Relaxed structures from a DFT study of Mg at the Σ9 (114)[1-10] symmetric tilt grain boundary in fcc Rh

They can include metastable forms and reference structures, such as a clean host or a free molecule. Learned potentials proposed many of the starting structures, and made any amorphous part.

A periodic cell (MgRh215), relaxed in r2SCAN with the first 32 atoms held:
216
Lattice="10.7498 0 0 5.3749 11.4019 0 0 0 24.5042" pbc="T T T"
Rh 3.359 2.843 0.064
Rh 6.047 2.843 0.064
Rh 8.734 2.843 0.064
Rh 11.422 2.843 0.064
Rh 6.047 10.683 0.658
Rh 8.734 10.683 0.658
Rh 11.422 10.683 0.658
Rh 14.109 10.683 0.658
Rh 3.359 6.33 1.08
Rh 6.047 6.33 1.08
Rh 8.734 6.33 1.08
Rh 11.422 6.33 1.08
Rh 2.016 1.375 1.727
Rh 4.703 1.375 1.727
Rh 7.39 1.375 1.727
Rh 10.078 1.375 1.727
Rh 3.359 7.076 22.777
Rh 6.047 7.076 22.777
Rh 8.734 7.076 22.777
Rh 11.422 7.076 22.777
Rh 2.016 0.629 23.424
Rh 4.703 0.629 23.424
Rh 7.39 0.629 23.424
Rh 10.078 0.629 23.424
Rh 4.703 4.982 23.847
Rh 7.39 4.982 23.847
Rh 10.078 4.982 23.847
Rh 12.766 4.982 23.847
Rh 4.703 8.544 24.44
Rh 7.39 8.544 24.44
Rh 10.078 8.544 24.44
Rh 12.766 8.544 24.44
Rh 2.014 4.122 2.225
Rh 4.702 4.124 2.225
Rh 7.389 4.124 2.226
Rh 10.076 4.122 2.225
Rh 6.046 8.625 2.238
Rh 8.733 8.626 2.238
Rh 11.421 8.626 2.239
Rh 14.108 8.625 2.238
Rh 6.047 11.064 3.196
Rh 8.734 11.065 3.198
Rh 11.422 11.065 3.198
Rh 14.109 11.065 3.197
Rh 4.703 6.623 3.373
Rh 7.39 6.623 3.373
Rh 10.078 6.624 3.372
Rh 12.766 6.624 3.372
Rh 3.36 2.272 3.844
Rh 6.047 2.272 3.846
Rh 8.733 2.272 3.844
Rh 11.421 2.269 3.845
Rh 4.703 9.167 4.439
Rh 7.39 9.168 4.439
Rh 10.076 9.169 4.441
Rh 12.766 9.169 4.441
Rh 11.421 4.727 4.645
Rh 3.359 4.73 4.658
Rh 6.046 4.73 4.658
Rh 8.733 4.73 4.658
Rh 2.015 0.385 5.325
Rh 4.703 0.386 5.325
Rh 7.391 0.386 5.325
Rh 10.079 0.385 5.324
Rh 6.047 7.23 5.625
Rh 8.732 7.231 5.624
Rh 11.422 7.226 5.622
Rh 14.111 7.231 5.625
Rh 2.014 2.855 6.129
Rh 4.702 2.859 6.13
Rh 7.392 2.859 6.13
Rh 10.08 2.855 6.129
Rh 6.047 9.884 6.62
Rh 8.732 9.884 6.62
Rh 11.421 9.886 6.619
Rh 14.111 9.885 6.62
Rh 4.704 5.333 6.934
Rh 7.39 5.333 6.934
Rh 10.069 5.323 6.914
Rh 12.774 5.323 6.914
Rh 0.672 0.986 7.598
Rh 3.36 0.983 7.6
Rh 6.047 0.989 7.595
Rh 8.735 0.984 7.6
Rh 4.703 7.942 7.808
Rh 7.391 7.942 7.808
Rh 10.081 7.942 7.803
Rh 12.763 7.942 7.803
Rh 3.358 3.448 8.407
Rh 6.047 3.446 8.415
Rh 8.736 3.448 8.406
Rh 11.422 3.452 8.434
Rh 7.389 10.487 8.87
Rh 10.075 10.501 8.866
Rh 12.767 10.501 8.866
Rh 15.454 10.487 8.87
Rh 11.422 6.054 9.026
Rh 6.047 6.05 9.065
Rh 3.353 6.055 9.072
Rh 8.74 6.055 9.072
Rh 2.014 1.589 10.022
Rh 4.705 1.594 10.022
Rh 7.391 1.593 10.021
Rh 10.081 1.589 10.021
Rh 6.048 8.491 10.006
Rh 8.742 8.487 10.011
Rh 11.422 8.498 9.976
Rh 14.103 8.488 10.011
Rh 4.7 4.333 10.539
Rh 7.394 4.333 10.539
Rh 10.065 4.342 10.538
Rh 12.78 4.342 10.538
Rh 8.733 10.808 11.148
Rh 14.11 10.808 11.148
Rh 6.047 10.784 11.165
Rh 11.422 10.781 11.162
Rh 3.405 6.439 11.617
Rh 6.047 6.44 11.612
Rh 8.688 6.439 11.617
Mg 11.421 6.436 11.625
Rh 3.355 2.85 12.193
Rh 6.046 2.849 12.186
Rh 8.738 2.849 12.193
Rh 11.421 2.864 12.188
Rh 4.696 8.591 12.306
Rh 7.397 8.591 12.306
Rh 10.069 8.592 12.295
Rh 12.773 8.592 12.295
Rh 2.014 0.709 12.915
Rh 4.705 0.708 12.919
Rh 7.388 0.708 12.919
Rh 10.078 0.709 12.915
Rh 4.708 5.057 13.34
Rh 7.385 5.058 13.341
Rh 10.055 5.052 13.335
Rh 12.788 5.052 13.335
Rh 6.046 10.019 13.992
Rh 8.733 10.021 13.994
Rh 11.421 10.005 13.983
Rh 14.11 10.021 13.994
Rh 2.012 2.758 14.496
Rh 4.704 2.764 14.496
Rh 7.39 2.765 14.496
Rh 10.081 2.758 14.496
Rh 6.047 7.275 14.471
Rh 8.729 7.271 14.46
Rh 11.423 7.27 14.462
Rh 14.116 7.271 14.46
Rh 2.017 0.328 15.457
Rh 4.705 0.333 15.456
Rh 7.388 0.333 15.456
Rh 10.077 0.328 15.457
Rh 3.362 4.768 15.633
Rh 6.047 4.773 15.632
Rh 8.731 4.768 15.633
Rh 11.422 4.78 15.6
Rh 4.702 9.127 16.101
Rh 7.393 9.127 16.101
Rh 10.079 9.125 16.098
Rh 12.766 9.125 16.098
Rh 3.359 2.227 16.701
Rh 6.047 2.231 16.7
Rh 8.735 2.227 16.701
Rh 11.422 2.231 16.699
Rh 4.7 6.671 16.902
Rh 7.391 6.671 16.903
Rh 10.078 6.667 16.898
Rh 12.764 6.667 16.898
Rh 6.046 11.018 17.586
Rh 8.734 11.016 17.585
Rh 11.421 11.015 17.584
Rh 14.108 11.016 17.585
Rh 2.013 4.172 17.877
Rh 4.701 4.173 17.879
Rh 7.393 4.173 17.879
Rh 10.081 4.172 17.877
Rh 6.047 8.545 18.378
Rh 8.735 8.544 18.379
Rh 11.421 8.544 18.38
Rh 14.108 8.544 18.379
Rh 2.015 1.518 18.882
Rh 4.703 1.518 18.882
Rh 7.389 1.518 18.882
Rh 10.077 1.518 18.882
Rh 3.359 6.074 19.177
Rh 6.047 6.074 19.177
Rh 8.735 6.074 19.177
Rh 11.422 6.074 19.176
Rh 7.391 10.42 19.857
Rh 10.079 10.421 19.857
Rh 12.766 10.421 19.857
Rh 15.453 10.42 19.857
Rh 3.359 3.46 20.062
Rh 6.046 3.461 20.061
Rh 8.734 3.461 20.062
Rh 11.421 3.46 20.061
Rh 4.702 7.963 20.66
Rh 7.39 7.963 20.66
Rh 10.077 7.964 20.661
Rh 12.764 7.964 20.661
Rh 0.671 0.916 21.132
Rh 3.359 0.916 21.133
Rh 6.046 0.917 21.132
Rh 8.733 0.916 21.133
Rh 4.702 5.359 21.308
Rh 7.39 5.359 21.308
Rh 10.078 5.359 21.307
Rh 12.764 5.359 21.307
Rh 2.015 2.922 22.265
Rh 4.702 2.922 22.265
Rh 7.39 2.922 22.265
Rh 10.078 2.921 22.266
Rh 6.046 9.82 22.282
Rh 8.733 9.82 22.283
Rh 11.42 9.821 22.281
Rh 14.108 9.82 22.284

A periodic cell (MgRh215), relaxed in r2SCAN with the first 32 atoms held:
216
Lattice="10.7498 0 0 5.3749 11.4019 0 0 0 24.5042" pbc="T T T"
Rh 3.359 2.843 0.064
Rh 6.047 2.843 0.064
Rh 8.734 2.843 0.064
Rh 11.422 2.843 0.064
Rh 6.047 10.683 0.658
Rh 8.734 10.683 0.658
Rh 11.422 10.683 0.658
Rh 14.109 10.683 0.658
Rh 3.359 6.33 1.08
Rh 6.047 6.33 1.08
Rh 8.734 6.33 1.08
Rh 11.422 6.33 1.08
Rh 2.016 1.375 1.727
Rh 4.703 1.375 1.727
Rh 7.39 1.375 1.727
Rh 10.078 1.375 1.727
Rh 3.359 7.076 22.777
Rh 6.047 7.076 22.777
Rh 8.734 7.076 22.777
Rh 11.422 7.076 22.777
Rh 2.016 0.629 23.424
Rh 4.703 0.629 23.424
Rh 7.39 0.629 23.424
Rh 10.078 0.629 23.424
Rh 4.703 4.982 23.847
Rh 7.39 4.982 23.847
Rh 10.078 4.982 23.847
Rh 12.766 4.982 23.847
Rh 4.703 8.544 24.44
Rh 7.39 8.544 24.44
Rh 10.078 8.544 24.44
Rh 12.766 8.544 24.44
Rh 2.015 4.125 2.224
Rh 4.703 4.123 2.221
Rh 7.389 4.121 2.224
Rh 10.076 4.123 2.22
Rh 6.044 8.624 2.242
Rh 8.735 8.624 2.242
Rh 11.422 8.625 2.237
Rh 14.107 8.625 2.237
Rh 6.048 11.064 3.197
Rh 8.734 11.063 3.197
Rh 11.424 11.062 3.201
Rh 14.108 11.062 3.2
Rh 4.701 6.619 3.372
Rh 7.391 6.621 3.374
Rh 10.079 6.619 3.372
Rh 12.766 6.62 3.378
Rh 3.357 2.266 3.839
Rh 6.047 2.266 3.846
Rh 8.734 2.266 3.846
Rh 11.424 2.266 3.838
Rh 4.709 9.16 4.431
Rh 7.39 9.164 4.442
Rh 10.071 9.161 4.431
Rh 12.765 9.163 4.445
Rh 6.049 4.728 4.65
Rh 8.732 4.728 4.65
Rh 3.363 4.722 4.653
Rh 11.418 4.722 4.652
Rh 2.016 0.379 5.33
Rh 4.705 0.382 5.329
Rh 7.391 0.372 5.345
Rh 10.076 0.382 5.329
Rh 6.046 7.227 5.63
Rh 8.735 7.227 5.63
Rh 11.422 7.226 5.627
Rh 14.109 7.226 5.627
Rh 2.015 2.851 6.125
Rh 4.698 2.864 6.111
Rh 7.391 2.85 6.129
Rh 10.083 2.864 6.111
Rh 6.045 9.88 6.624
Rh 8.735 9.88 6.624
Rh 11.415 9.871 6.616
Rh 14.115 9.871 6.616
Rh 4.703 5.326 6.927
Rh 7.39 5.322 6.927
Rh 10.078 5.326 6.927
Rh 12.765 5.314 6.92
Rh 0.67 0.976 7.599
Rh 3.363 0.976 7.598
Rh 6.036 0.989 7.594
Rh 8.747 0.989 7.593
Rh 4.694 7.947 7.815
Rh 7.391 7.943 7.813
Rh 10.088 7.947 7.815
Rh 12.766 7.936 7.815
Rh 3.363 3.427 8.406
Rh 6.051 3.434 8.415
Rh 8.73 3.434 8.415
Rh 11.418 3.427 8.406
Rh 7.391 10.478 8.882
Rh 10.059 10.478 8.885
Mg 12.766 10.515 8.896
Rh 15.471 10.479 8.885
Rh 3.355 6.033 9.053
Rh 6.044 6.045 9.053
Rh 8.737 6.045 9.053
Rh 11.426 6.033 9.053
Rh 2.017 1.575 10.03
Rh 4.713 1.559 10.014
Rh 10.07 1.558 10.014
Rh 6.049 8.475 10.022
Rh 8.734 8.475 10.022
Rh 11.411 8.467 10.015
Rh 14.122 8.467 10.015
Rh 7.391 1.619 10.067
Rh 4.703 4.322 10.524
Rh 7.391 4.345 10.536
Rh 10.078 4.322 10.524
Rh 12.765 4.319 10.523
Rh 11.409 10.749 11.201
Rh 14.122 10.748 11.201
Rh 6.044 10.767 11.184
Rh 8.737 10.767 11.184
Rh 3.356 6.411 11.598
Rh 6.045 6.415 11.597
Rh 8.735 6.415 11.597
Rh 11.424 6.412 11.598
Rh 3.358 2.86 12.188
Rh 6.045 2.862 12.193
Rh 8.735 2.863 12.192
Rh 11.421 2.86 12.188
Rh 4.699 8.546 12.33
Rh 10.08 8.546 12.329
Rh 7.39 8.552 12.324
Rh 12.765 8.556 12.311
Rh 2.015 0.724 12.911
Rh 4.702 0.729 12.913
Rh 7.39 0.72 12.899
Rh 10.077 0.729 12.912
Rh 4.704 5.073 13.337
Rh 7.39 5.076 13.338
Rh 10.077 5.073 13.337
Rh 12.765 5.076 13.337
Rh 6.045 10.031 13.977
Rh 8.734 10.031 13.977
Rh 11.423 10.029 13.979
Rh 14.106 10.029 13.979
Rh 2.015 2.779 14.494
Rh 4.701 2.779 14.495
Rh 7.39 2.779 14.495
Rh 10.079 2.779 14.495
Rh 6.048 7.28 14.486
Rh 8.733 7.28 14.486
Rh 11.422 7.283 14.48
Rh 14.109 7.282 14.48
Rh 2.015 0.341 15.45
Rh 7.39 0.343 15.449
Rh 4.703 0.341 15.451
Rh 10.078 0.341 15.451
Rh 3.357 4.784 15.628
Rh 6.045 4.779 15.629
Rh 8.736 4.779 15.629
Rh 11.423 4.783 15.628
Rh 4.705 9.136 16.095
Rh 7.391 9.137 16.096
Rh 10.078 9.136 16.095
Rh 12.766 9.138 16.101
Rh 3.359 2.238 16.698
Rh 6.047 2.238 16.698
Rh 8.734 2.237 16.698
Rh 11.422 2.238 16.698
Rh 4.702 6.678 16.905
Rh 7.389 6.678 16.905
Rh 10.076 6.678 16.905
Rh 12.764 6.679 16.906
Rh 6.046 11.024 17.58
Rh 8.733 11.024 17.58
Rh 11.421 11.025 17.58
Rh 14.108 11.025 17.58
Rh 2.016 4.179 17.88
Rh 4.703 4.179 17.881
Rh 7.391 4.179 17.88
Rh 10.078 4.179 17.881
Rh 6.047 8.553 18.379
Rh 8.734 8.553 18.379
Rh 11.421 8.552 18.378
Rh 14.109 8.553 18.378
Rh 2.015 1.523 18.88
Rh 4.702 1.524 18.88
Rh 7.39 1.523 18.88
Rh 10.077 1.524 18.88
Rh 3.36 6.081 19.179
Rh 6.047 6.081 19.178
Rh 8.734 6.081 19.178
Rh 11.421 6.081 19.179
Rh 7.391 10.427 19.854
Rh 10.078 10.427 19.854
Rh 12.766 10.426 19.854
Rh 15.453 10.427 19.854
Rh 3.358 3.465 20.062
Rh 6.046 3.465 20.062
Rh 8.734 3.464 20.062
Rh 11.421 3.465 20.062
Rh 4.701 7.969 20.661
Rh 7.389 7.969 20.661
Rh 10.077 7.969 20.661
Rh 12.764 7.969 20.661
Rh 0.671 0.92 21.132
Rh 3.358 0.921 21.131
Rh 6.046 0.92 21.131
Rh 8.733 0.92 21.132
Rh 4.703 5.361 21.308
Rh 7.39 5.361 21.308
Rh 10.077 5.361 21.308
Rh 12.765 5.361 21.308
Rh 2.015 2.923 22.265
Rh 4.702 2.923 22.265
Rh 7.39 2.923 22.265
Rh 10.077 2.923 22.265
Rh 6.045 9.823 22.28
Rh 8.734 9.823 22.281
Rh 11.421 9.823 22.281
Rh 14.108 9.823 22.282

A periodic cell (MgRh215), relaxed in r2SCAN with the first 32 atoms held:
216
Lattice="10.7498 0 0 5.3749 11.4019 0 0 0 24.5042" pbc="T T T"
Rh 3.359 2.843 0.064
Rh 6.047 2.843 0.064
Rh 8.734 2.843 0.064
Rh 11.422 2.843 0.064
Rh 6.047 10.683 0.658
Rh 8.734 10.683 0.658
Rh 11.422 10.683 0.658
Rh 14.109 10.683 0.658
Rh 3.359 6.33 1.08
Rh 6.047 6.33 1.08
Rh 8.734 6.33 1.08
Rh 11.422 6.33 1.08
Rh 2.016 1.375 1.727
Rh 4.703 1.375 1.727
Rh 7.39 1.375 1.727
Rh 10.078 1.375 1.727
Rh 3.359 7.076 22.777
Rh 6.047 7.076 22.777
Rh 8.734 7.076 22.777
Rh 11.422 7.076 22.777
Rh 2.016 0.629 23.424
Rh 4.703 0.629 23.424
Rh 7.39 0.629 23.424
Rh 10.078 0.629 23.424
Rh 4.703 4.982 23.847
Rh 7.39 4.982 23.847
Rh 10.078 4.982 23.847
Rh 12.766 4.982 23.847
Rh 4.703 8.544 24.44
Rh 7.39 8.544 24.44
Rh 10.078 8.544 24.44
Rh 12.766 8.544 24.44
Rh 2.014 4.121 2.22
Rh 4.699 4.123 2.237
Rh 7.393 4.123 2.236
Rh 10.079 4.121 2.219
Rh 6.046 8.626 2.239
Rh 8.735 8.625 2.24
Rh 11.421 8.625 2.24
Rh 14.106 8.625 2.24
Rh 6.047 11.063 3.198
Rh 8.736 11.06 3.197
Rh 11.422 11.061 3.198
Rh 14.109 11.06 3.197
Rh 4.704 6.629 3.372
Rh 7.39 6.629 3.372
Rh 10.081 6.621 3.377
Rh 12.763 6.621 3.377
Rh 3.356 2.258 3.847
Rh 6.047 2.264 3.844
Rh 8.737 2.258 3.846
Rh 11.422 2.266 3.847
Rh 4.703 9.163 4.443
Rh 7.39 9.163 4.443
Rh 10.079 9.162 4.445
Rh 12.764 9.162 4.445
Rh 3.369 4.72 4.62
Rh 6.046 4.725 4.64
Rh 8.723 4.72 4.621
Rh 11.421 4.723 4.659
Rh 2.021 0.373 5.328
Rh 4.707 0.38 5.327
Rh 7.388 0.38 5.328
Rh 10.074 0.373 5.328
Rh 6.047 7.225 5.628
Rh 8.738 7.221 5.627
Rh 11.421 7.223 5.648
Rh 14.105 7.221 5.628
Rh 2.013 2.849 6.13
Rh 10.081 2.849 6.129
Rh 4.703 2.852 6.125
Rh 7.391 2.852 6.125
Rh 6.047 9.888 6.627
Rh 8.73 9.889 6.621
Rh 11.422 9.874 6.631
Rh 14.113 9.889 6.621
Rh 4.703 5.322 6.912
Rh 7.39 5.322 6.911
Rh 10.072 5.314 6.909
Rh 12.771 5.313 6.909
Rh 0.673 0.968 7.598
Rh 3.359 0.985 7.602
Rh 6.048 0.975 7.601
Rh 8.735 0.985 7.602
Rh 4.699 7.942 7.804
Rh 7.394 7.942 7.804
Rh 10.069 7.941 7.817
Rh 12.774 7.941 7.816
Rh 3.347 3.447 8.407
Rh 6.047 3.436 8.408
Rh 8.747 3.447 8.407
Rh 11.422 3.432 8.421
Rh 7.394 10.48 8.88
Rh 10.079 10.48 8.88
Rh 12.764 10.48 8.88
Rh 15.449 10.48 8.88
Rh 3.403 6.032 9.044
Rh 8.691 6.032 9.044
Rh 6.047 6.044 9.052
Mg 11.422 6.054 9.068
Rh 2.018 1.583 10.029
Rh 4.704 1.589 10.023
Rh 7.392 1.589 10.023
Rh 10.078 1.583 10.028
Rh 6.048 8.482 10.012
Rh 8.744 8.47 10.011
Rh 11.422 8.507 10.034
Rh 14.101 8.471 10.011
Rh 4.702 4.324 10.533
Rh 7.392 4.324 10.534
Rh 10.063 4.331 10.539
Rh 12.781 4.331 10.539
Rh 6.047 10.78 11.169
Rh 8.735 10.777 11.171
Rh 11.421 10.796 11.186
Rh 14.108 10.777 11.171
Rh 3.35 6.419 11.587
Rh 6.047 6.422 11.594
Rh 8.744 6.419 11.587
Rh 11.422 6.433 11.622
Rh 3.366 2.847 12.196
Rh 8.726 2.848 12.196
Rh 6.046 2.853 12.194
Rh 11.421 2.857 12.185
Rh 4.701 8.558 12.314
Rh 7.391 8.558 12.314
Rh 10.077 8.56 12.326
Rh 12.765 8.56 12.326
Rh 2.014 0.717 12.912
Rh 4.697 0.72 12.918
Rh 7.395 0.72 12.918
Rh 10.078 0.718 12.911
Rh 4.703 5.08 13.333
Rh 7.391 5.079 13.333
Rh 10.077 5.07 13.33
Rh 12.767 5.07 13.331
Rh 6.046 10.026 13.979
Rh 8.731 10.025 13.983
Rh 11.421 10.025 13.983
Rh 14.112 10.026 13.983
Rh 2.012 2.78 14.492
Rh 4.702 2.782 14.494
Rh 7.392 2.782 14.494
Rh 10.081 2.78 14.492
Rh 6.047 7.28 14.479
Rh 8.737 7.282 14.474
Rh 11.422 7.285 14.513
Rh 14.108 7.283 14.474
Rh 2.015 0.34 15.451
Rh 4.702 0.342 15.453
Rh 7.391 0.342 15.453
Rh 10.079 0.34 15.451
Rh 3.36 4.784 15.628
Rh 6.047 4.783 15.626
Rh 8.734 4.783 15.628
Rh 11.422 4.783 15.626
Rh 4.705 9.136 16.099
Rh 7.39 9.136 16.099
Rh 10.078 9.14 16.102
Rh 12.767 9.14 16.102
Rh 3.358 2.238 16.697
Rh 6.047 2.239 16.697
Rh 8.735 2.237 16.698
Rh 11.422 2.237 16.697
Rh 4.703 6.678 16.905
Rh 7.389 6.678 16.904
Rh 10.076 6.679 16.904
Rh 12.766 6.679 16.904
Rh 6.046 11.024 17.581
Rh 8.733 11.025 17.581
Rh 11.421 11.025 17.581
Rh 14.109 11.025 17.581
Rh 2.016 4.179 17.879
Rh 4.703 4.179 17.878
Rh 7.391 4.179 17.878
Rh 10.078 4.179 17.879
Rh 6.047 8.552 18.38
Rh 8.733 8.553 18.38
Rh 11.421 8.553 18.381
Rh 14.109 8.553 18.38
Rh 2.014 1.524 18.88
Rh 4.701 1.524 18.88
Rh 7.391 1.524 18.88
Rh 10.078 1.524 18.88
Rh 3.359 6.081 19.178
Rh 6.047 6.08 19.178
Rh 8.735 6.081 19.178
Rh 11.422 6.081 19.178
Rh 7.391 10.427 19.855
Rh 10.078 10.427 19.856
Rh 12.766 10.427 19.856
Rh 15.453 10.426 19.855
Rh 3.359 3.465 20.061
Rh 6.046 3.465 20.06
Rh 8.734 3.465 20.061
Rh 11.421 3.466 20.062
Rh 4.702 7.968 20.661
Rh 7.389 7.968 20.661
Rh 10.077 7.969 20.661
Rh 12.764 7.969 20.661
Rh 0.671 0.92 21.132
Rh 3.359 0.92 21.131
Rh 6.046 0.921 21.132
Rh 8.734 0.92 21.132
Rh 4.703 5.361 21.308
Rh 7.39 5.361 21.308
Rh 10.078 5.361 21.308
Rh 12.765 5.361 21.308
Rh 2.015 2.924 22.265
Rh 4.702 2.923 22.264
Rh 7.39 2.924 22.264
Rh 10.077 2.924 22.265
Rh 6.046 9.823 22.282
Rh 8.733 9.822 22.282
Rh 11.421 9.823 22.281
Rh 14.108 9.822 22.282

A slab (MgRh215, net moment 4.5 μB), relaxed in r2SCAN with the first 32 atoms held:
216
Lattice="10.7498 0 0 5.3749 11.4019 0 0 0 37.09" pbc="T T F"
Rh 3.36 7.096 17.914
Rh 6.048 7.096 17.914
Rh 8.735 7.096 17.914
Rh 11.423 7.096 17.914
Rh 2.017 0.627 18.522
Rh 4.704 0.627 18.522
Rh 7.391 0.627 18.522
Rh 10.079 0.627 18.522
Rh 4.704 5.004 19.015
Rh 7.391 5.004 19.015
Rh 10.079 5.004 19.015
Rh 12.767 5.004 19.015
Rh 4.704 8.548 19.587
Rh 7.391 8.548 19.587
Rh 10.079 8.548 19.587
Rh 12.767 8.548 19.587
Rh 3.36 2.859 19.709
Rh 6.048 2.859 19.709
Rh 8.735 2.859 19.709
Rh 11.423 2.859 19.709
Rh 6.048 10.693 20.263
Rh 8.735 10.693 20.263
Rh 11.423 10.693 20.263
Rh 14.11 10.693 20.263
Rh 3.36 6.315 20.772
Rh 6.048 6.315 20.772
Rh 8.735 6.315 20.772
Rh 11.423 6.315 20.772
Rh 2.017 1.376 21.355
Rh 4.704 1.376 21.355
Rh 7.391 1.376 21.355
Rh 10.079 1.376 21.355
Rh 3.362 5.972 6.498
Rh 6.047 5.958 6.498
Rh 8.738 5.959 6.498
Rh 11.422 5.972 6.498
Rh 3.375 3.305 7.388
Rh 6.042 3.261 7.376
Rh 8.743 3.262 7.376
Rh 11.41 3.304 7.388
Mg 2.021 0.729 7.667
Rh 4.704 7.896 7.701
Rh 7.391 7.891 7.702
Rh 10.079 7.896 7.701
Rh 12.766 7.906 7.698
Rh 7.396 0.893 7.93
Rh 4.811 0.887 7.966
Rh 9.981 0.888 7.965
Rh 4.705 5.343 8.587
Rh 7.392 5.337 8.582
Rh 10.08 5.344 8.587
Rh 12.767 5.314 8.575
Rh 6.033 9.904 8.923
Rh 8.752 9.904 8.923
Rh 11.417 9.931 8.889
Rh 14.118 9.93 8.889
Rh 2.017 2.818 9.552
Rh 4.702 2.849 9.565
Rh 10.082 2.849 9.566
Rh 7.392 2.86 9.571
Rh 6.048 7.314 9.905
Rh 8.737 7.314 9.905
Rh 11.426 7.324 9.896
Rh 14.109 7.324 9.896
Rh 2.017 0.34 10.414
Rh 4.704 0.314 10.418
Rh 7.392 0.314 10.42
Rh 10.079 0.314 10.418
Rh 3.359 4.782 10.809
Rh 6.048 4.773 10.809
Rh 8.736 4.773 10.809
Rh 11.425 4.782 10.809
Rh 4.704 9.21 11.231
Rh 7.393 9.225 11.198
Rh 10.081 9.21 11.231
Rh 12.767 9.213 11.217
Rh 3.35 2.223 11.746
Rh 11.434 2.223 11.746
Rh 6.047 2.227 11.751
Rh 8.737 2.227 11.752
Rh 4.701 6.682 12.119
Rh 7.392 6.686 12.122
Rh 10.084 6.682 12.118
Rh 12.767 6.693 12.119
Rh 6.046 11.073 12.644
Rh 8.738 11.074 12.644
Rh 11.425 11.083 12.634
Rh 14.108 11.083 12.634
Rh 2.017 4.15 13.039
Rh 4.704 4.148 13.04
Rh 10.08 4.148 13.04
Rh 7.392 4.15 13.041
Rh 6.049 8.585 13.501
Rh 8.736 8.585 13.501
Rh 11.425 8.591 13.507
Rh 14.11 8.591 13.506
Rh 2.017 1.558 13.973
Rh 4.706 1.562 13.974
Rh 7.392 1.562 13.973
Rh 10.078 1.562 13.974
Rh 3.359 6.08 14.353
Rh 6.047 6.08 14.354
Rh 8.735 6.08 14.354
Rh 11.423 6.08 14.353
Rh 7.392 10.457 14.949
Rh 10.077 10.461 14.933
Rh 12.767 10.459 14.944
Rh 15.458 10.461 14.933
Rh 3.361 3.477 15.216
Rh 6.048 3.477 15.218
Rh 8.736 3.477 15.219
Rh 11.423 3.477 15.216
Rh 4.703 7.989 15.784
Rh 7.392 7.985 15.779
Rh 10.08 7.989 15.784
Rh 12.766 7.988 15.785
Rh 0.674 0.943 16.234
Rh 3.361 0.944 16.233
Rh 6.047 0.944 16.232
Rh 8.736 0.944 16.232
Rh 4.703 5.369 16.48
Rh 7.391 5.367 16.48
Rh 10.079 5.369 16.48
Rh 12.766 5.368 16.48
Rh 2.017 2.934 17.414
Rh 4.704 2.934 17.415
Rh 7.392 2.934 17.415
Rh 10.08 2.935 17.415
Rh 6.048 9.836 17.383
Rh 8.734 9.837 17.383
Rh 11.422 9.84 17.378
Rh 14.11 9.84 17.377
Rh 2.016 4.139 21.918
Rh 4.703 4.139 21.917
Rh 7.391 4.139 21.917
Rh 10.078 4.139 21.918
Rh 6.048 8.628 21.876
Rh 8.735 8.628 21.875
Rh 11.423 8.629 21.875
Rh 14.11 8.629 21.875
Rh 6.047 11.062 22.808
Rh 8.735 11.061 22.809
Rh 11.422 11.062 22.809
Rh 14.109 11.062 22.809
Rh 4.704 6.648 23.067
Rh 7.391 6.648 23.067
Rh 10.079 6.648 23.067
Rh 12.766 6.648 23.067
Rh 3.36 2.279 23.473
Rh 6.047 2.279 23.473
Rh 8.735 2.279 23.473
Rh 11.422 2.279 23.473
Rh 4.704 9.17 24.076
Rh 7.391 9.17 24.076
Rh 10.079 9.17 24.076
Rh 12.766 9.17 24.077
Rh 3.361 4.753 24.35
Rh 6.048 4.753 24.35
Rh 8.736 4.753 24.35
Rh 11.423 4.753 24.35
Rh 2.016 0.363 24.934
Rh 4.704 0.363 24.935
Rh 7.391 0.363 24.935
Rh 10.079 0.363 24.934
Rh 6.048 7.27 25.34
Rh 8.735 7.27 25.34
Rh 11.422 7.27 25.34
Rh 14.11 7.27 25.34
Rh 2.016 2.875 25.753
Rh 4.704 2.875 25.753
Rh 7.391 2.875 25.753
Rh 10.079 2.875 25.753
Rh 6.048 9.843 26.273
Rh 8.735 9.843 26.273
Rh 11.422 9.843 26.273
Rh 14.11 9.843 26.273
Rh 4.704 5.375 26.63
Rh 7.391 5.375 26.63
Rh 10.078 5.375 26.63
Rh 12.766 5.375 26.63
Rh 0.673 0.959 27.148
Rh 3.36 0.959 27.148
Rh 6.048 0.959 27.148
Rh 8.735 0.959 27.148
Rh 4.703 7.888 27.569
Rh 7.39 7.888 27.569
Rh 10.078 7.888 27.569
Rh 12.765 7.888 27.569
Rh 3.36 3.464 27.984
Rh 6.047 3.464 27.984
Rh 8.735 3.464 27.984
Rh 11.422 3.464 27.984
Rh 7.392 10.46 28.474
Rh 10.079 10.46 28.474
Rh 12.767 10.46 28.474
Rh 15.454 10.46 28.474
Rh 3.36 6.038 28.925
Rh 6.048 6.038 28.925
Rh 8.735 6.038 28.925
Rh 11.423 6.038 28.925
Rh 2.017 1.624 29.427
Rh 4.705 1.624 29.427
Rh 7.392 1.624 29.427
Rh 10.079 1.624 29.427
Rh 6.048 8.569 29.725
Rh 8.736 8.569 29.725
Rh 11.423 8.569 29.725
Rh 14.11 8.569 29.725
Rh 2.016 4.143 30.102
Rh 4.704 4.142 30.102
Rh 7.391 4.143 30.102
Rh 10.079 4.143 30.102
Rh 6.048 11.108 30.589
Rh 8.735 11.108 30.589
Rh 11.423 11.108 30.589
Rh 14.11 11.108 30.589
